Simulation summary

r2SCAN+rVV10 predicts that the reaction Zn-O + HF → Zn-F + H-O of one molecule with one Zn-O bond in a-InGaZnO4 (at one 2.05 Å bond picked for a low transition state, with the attacked Zn bonded to 4 O, and the leaving O to 2 Ga and 2 Zn at angles of 99°, 113° and 126° to the bond, in the product) (remark: a learned potential made the glass; other bonds change too; the molecule falls apart with no barrier) has a Zn–O distance for the scissile bond (attacked to departing atom) of 2.96 Å, a Zn–F_mol distance at the attacked Zn of 1.92 Å, a distance between the F of the molecule and the transferred H of 1.61 Å and a distance of the transferred hydrogen atom from the leaving oxygen atom of 0.99 Å.